Compound; System; Theory; Remark; Infrared intensity (per cell, field normal to the surface) [km/mol]
fully passivated Si(100)-2×1 with one NH2 on each dimer atom along one side of the row and one H on each along the other; "band of the Mo-N stretch of NH bonded to Mo and Si (mixed with the Si-N stretch of NH bonded to Mo and Si; one mode per cell) at the reacting site after the step N-H* + MoO2Cl2 → N-MoO2Cl* + HCl, slab model with a cell area of 1.2 nm²"; PBEsol; "not checked against measurements; the product may have lower forms"; 74